{"formula": "Hf3Al2", "case": "thin (100)-oriented layer, about 11 Å thick, with Ga for the outermost Al", "xc": "hybrid DFT (HSE06)", "work function [eV]": 3.85}
{"formula": "Ag4Al7", "sg": "P1", "case": "neutral V_Ag (site 4 of 4), 33-atom cell, Al-rich", "xc": "DFT (LDA)", "remark": "doubtful: it includes the strain energy of another functional's geometry", "formation energy [eV]": 0.74}